Crystal; Space group; System; Method; Result
InGa2AlSb4; Amm2; -; r2SCAN meta-GGA; longest distance from Al to its first shell of neighbours 2.709 Å
Hf2ZrGa3Al6; Fmmm; -0.8% biaxial strain in the (001) plane; r2SCAN meta-GGA; "longest distance from Al to its first shell of neighbours 2.970 Å; strain normal to the (001) plane 0.168 %"
orthorhombic Al2B3N5; Imm2, orthorhombic; -; r2SCAN meta-GGA; longest distance from Al to its first shell of neighbours 1.870 Å
GaAl2P3; Imm2; +2% uniaxial strain along [100]; r2SCAN meta-GGA; "longest distance from Al to its first shell of neighbours 2.381 Å; mean transverse strain -0.480 %"
orthorhombic AlBN2; Pmc21, orthorhombic; at a pressure of 6 GPa; r2SCAN meta-GGA; "longest distance from Al to its first shell of neighbours 1.870 Å; change in volume -2.085 %"
orthorhombic GaAlN2; Pmmn, orthorhombic; at a pressure of 4 GPa; r2SCAN meta-GGA; "longest distance from Al to its first shell of neighbours 2.054 Å; change in volume -1.469 %"
triclinic Ag2Zn2AlGaTe6; P1, triclinic; at a pressure of 6 GPa; HSE06 hybrid DFT; "longest distance from Al to its first shell of neighbours 2.602 Å; change in volume -9.839 %"
monoclinic InAl6Sb3As4; C2/m, monoclinic; at a pressure of 4 GPa; r2SCAN meta-GGA; "longest distance from Al to its first shell of neighbours 2.957 Å; change in volume -4.775 %"
monoclinic NiAl3; C2/m, monoclinic; uniaxial strain ∥ [100]: +1%; r2SCAN meta-GGA; "longest distance from Al to its first shell of neighbours 2.838 Å; mean transverse strain -0.387 %"
orthorhombic Al2BAs3; Imm2, orthorhombic; -; DFT (PBEsol); longest distance from Al to its first shell of neighbours 2.461 Å
ScGaAl2N4; Pmm2; +4.5% biaxial strain in the (001) plane; r2SCAN meta-GGA; "longest distance from Al to its first shell of neighbours 1.945 Å; strain normal to the (001) plane -6.293 %"
orthorhombic In4AlN5; Imm2, orthorhombic; uniaxial strain ∥ [010]: +2.4%; r2SCAN meta-GGA; "longest distance from Al to its first shell of neighbours 1.976 Å; mean transverse strain -0.795 %"
monoclinic Al4N3P; Pm, monoclinic; under biaxial strain of +1.5% in the (001) plane; HSE06 hybrid DFT; "longest distance from Al to its first shell of neighbours 2.008 Å; strain normal to the (001) plane -0.997 %"
orthorhombic Al4NP3; Amm2, orthorhombic; -; r2SCAN meta-GGA; longest distance from Al to its first shell of neighbours 2.279 Å
monoclinic Al5Sb3As2; Cm, monoclinic; under biaxial strain of +1.5% in the (001) plane; HSE06 hybrid DFT; "longest distance from Al to its first shell of neighbours 2.683 Å; strain normal to the (001) plane -1.150 %"
orthorhombic InGaAl2P4; Amm2, orthorhombic; under biaxial strain of -0.5% in the (001) plane; r2SCAN meta-GGA; "longest distance from Al to its first shell of neighbours 2.409 Å; strain normal to the (001) plane 0.492 %"
orthorhombic Al3N2P; Imm2, orthorhombic; -; r2SCAN meta-GGA; longest distance from Al to its first shell of neighbours 1.953 Å
YGaAl2N4; Pmm2; -; r2SCAN meta-GGA; longest distance from Al to its first shell of neighbours 1.942 Å
orthorhombic GaAl2As2Sb; Imm2, orthorhombic; under biaxial strain of +1.2% in the (010) plane; r2SCAN meta-GGA; "longest distance from Al to its first shell of neighbours 2.670 Å; strain normal to the (010) plane -0.650 %"
orthorhombic Ru2PtAl3; Cmmm, orthorhombic; at a pressure of 3 GPa; r2SCAN meta-GGA; "longest distance from Al to its first shell of neighbours 3.049 Å; change in volume -1.318 %"
SrAl4O7; C2/c; +2% uniaxial strain along [010]; r2SCAN meta-GGA; "longest distance from Al to its first shell of neighbours 1.810 Å; mean transverse strain -0.491 %"
monoclinic Sb3AlNAs3; Cm, monoclinic; under biaxial strain of +1.5% in the (001) plane; DFT (PBEsol); "longest distance from Al to its first shell of neighbours 1.856 Å; strain normal to the (001) plane -1.185 %"
orthorhombic Al2BP3; Imm2, orthorhombic; under biaxial strain of +0.75% in the (001) plane; DFT (PBEsol); "longest distance from Al to its first shell of neighbours 2.373 Å; strain normal to the (001) plane -0.609 %"
Al2NP; Pmc21; at 12 GPa; r2SCAN meta-GGA; "longest distance from Al to its first shell of neighbours 1.921 Å; change in volume -7.415 %"